DFT results

Q: What does RPBE//rev-vdW-DF2 give for fluorine-assisted abstraction BH<sub>3</sub>* + F* → BH<sub>2</sub>* + HF* on Mo(110) precovered with 10.7 F per nm² (surface cell area 1.12 nm²) (remark: the layer rearranges into a higher form than its reference, and a lower one may exist; an adsorbed state may be short-lived; the layer has a lower arrangement that the search missed)?
A: The E<sub>TS</sub> − E(separately adsorbed products) is 1.04 eV.